cubic In2O3, Ag on the In site, q = 0, 6-fold coordinated In site, host In–O bond lengths 2.13–2.23 Å; r2SCAN; q_Bader(In) averaged over 2 atoms 3.7 Å from the defect center: 1.94 e; q_Bader(In) for one atom 3.8 Å from the defect center: 1.93 e; q_Bader(In) averaged over 2 atoms 3.9 Å from the defect center: 1.93 e